DFT results

compound  space group  system  method  remark  Ea for diffusion at constant cv [eV]
NbB2  P6/mmm  Os migration by the vacancy mechanism, on Nb's site, paired with a vacancy of Nb  r2SCAN meta-GGA  this method missed its lab check; the ideal crystal is unstable in this method  4.52
titanium disilicide  Fddd, orthorhombic  Y diffusing by the vacancy mechanism, substitutional on the Ti site, paired with V_Ti, lattice parameters a < b < c  PBEsol on r2SCAN geometries  the same calculation in r2SCAN missed its lab check; an upper bound  3.78
titanium monocarbide  Fm-3m, cubic  Y diffusing by the vacancy mechanism, substitutional on the Ti site, paired with V_Ti  r2SCAN meta-GGA  this method missed its lab check; an upper bound; a lower path may be missing  4.43
molybdenum monophosphide  P-6m2, hexagonal  Hf diffusing by the vacancy mechanism, substitutional on the Mo site, paired with V_Mo  r2SCAN meta-GGA  this method missed its lab check; a structure wasn't relaxed in its final electronic state; a saddle isn't fully relaxed  3.97
Ta2AlC  P63/mmc  V migration by the vacancy mechanism, on Al's site, paired with a vacancy of Al  RPBE on r2SCAN geometries  the same calculation in r2SCAN missed its lab check  1.15
trinickel silicide  Pm-3m, cubic  Ga diffusing by the vacancy mechanism, substitutional on the Ni site, paired with V_Ni  r2SCAN meta-GGA  this method missed its lab check; an upper bound  0.89
RhSi  Pnma  Ni migration by the vacancy mechanism, on Si's site, paired with a vacancy of Si, axes b < a < c  RPBE on r2SCAN geometries  the same calculation in r2SCAN missed its lab check  0.23
intermetallic Ni2Al3  P-3m1, trigonal  In diffusing by the vacancy mechanism, initial configuration In on Ni site plus V(Ni), ground-state pair has In shifted to the Al site  PBEsol on r2SCAN geometries  the same calculation in r2SCAN missed its lab check; an upper bound  1.69
divanadium nitride  P-31m, trigonal  Cr diffusing by the vacancy mechanism, on the V sublattice, in a pair with one V vacancy  optB86b-vdW on r2SCAN geometries  the same calculation in r2SCAN missed its lab check  2.49
tantalum heminitride  P-31m, trigonal  Y diffusing by the vacancy mechanism, substitutional on the Ta site, paired with V_Ta  PBEsol on r2SCAN geometries  the same calculation in r2SCAN missed its lab check  3.60
intermetallic ScAl  Pm-3m, cubic  La diffusing by the vacancy mechanism, initial configuration La on Al site plus V(Al), ground-state pair has La shifted to the Sc site  PBEsol on r2SCAN geometries  the same calculation in r2SCAN missed its lab check; the whole cell distorts, so it may depend on the cell's size; may not be converged with the cell's size; an upper bound  2.01
CuAl2  I4/mcm  Ca migration by the vacancy mechanism, on Al's site, paired with a vacancy of Al  optB86b-vdW on r2SCAN geometries  the same calculation in r2SCAN missed its lab check; an upper bound  0.44
moly disilicide  I4/mmm, tetragonal  Rh diffusing by the vacancy mechanism, initial configuration Rh on Si site plus V(Si), ground-state pair has Rh shifted to the Mo site  RPBE on r2SCAN geometries  the same calculation in r2SCAN missed its lab check; may not be converged with the cell's size; an upper bound  0.35
niobium trialuminide  I4/mmm, tetragonal  Si diffusing by the vacancy mechanism, substitutional on the Al site, paired with V_Al  PBEsol on r2SCAN geometries  the same calculation in r2SCAN missed its lab check  0.76
nickel disilicide  Fm-3m, cubic  Cu diffusing by the vacancy mechanism, substitutional on the Si site, paired with V_Si  r2SCAN meta-GGA  this method missed its lab check  1.79
TaSi2  P6222  Os migration by the vacancy mechanism, on Ta's site, paired with a vacancy of Ta  optB86b-vdW on r2SCAN geometries  the same calculation in r2SCAN missed its lab check; an upper bound  5.34
Ti2AlC (titanium aluminum carbide)  P63/mmc, hexagonal  vanadium diffusing by the vacancy mechanism, initial configuration V on Al site plus V(Al), ground-state pair has V shifted to the Ti site  optB86b-vdW on r2SCAN geometries  the same calculation in r2SCAN missed its lab check; an upper bound  0.82
titanium mononitride  Fm-3m, cubic  In diffusing by the vacancy mechanism, substitutional on the N site, paired with V_N  r2SCAN meta-GGA  this method missed its lab check; an upper bound  3.01
ruthenium monosilicide  Pm-3m, cubic  Na diffusing by the vacancy mechanism, substitutional on the Ru site, paired with V_Ru  r2SCAN meta-GGA  this method missed its lab check; an upper bound; sensitive to the numerical settings  3.56